InAg₂BSe₄ [No. 82]
functional: r2SCAN
rms displacement at 298 K (Ag, c): 0.179 Å
rms displacement at 298 K (Ag, perpendicular to c): 0.190 Å
rms displacement at 298 K (In, c): 0.122 Å
rms displacement at 298 K (In, perpendicular to c): 0.124 Å
rms displacement at 298 K (B, c): 0.111 Å
rms displacement at 298 K (B, perpendicular to c): 0.109 Å

1:2 ordered perovskite barium calcium tantalate
functional: r2SCAN
remark: has imaginary modes
most imaginary phonon frequency: -47 cm-1
highest phonon frequency: 843 cm-1
highest longitudinal phonon frequency at gamma: 836 cm-1